Crystal, System, Functional, Remark, Minimum N–H bond length [angstrom], Longest N–H bond length [angstrom], Nitrogen–silicon bond length [angstrom], N–Hf(ads) bond length [angstrom]
amorphous Si3N4 with 4.3 NH2 and 4.3 NH per nm², "surface N atom (bonded to 2 H and Si, and to Hf of the adsorbate; 0.1 Å above the adsorbate-free surface's top heavy atom) beside reacted HfI4 (split into HfI3 (on N) and I (on Si)), coverage 0.86 per nm²", r2SCAN+rVV10, "one small patch, and a learned potential made the glass; the surface is metastable, as it has a lower form; other products may be lower", 1.01, 1.02, 1.76, 2.34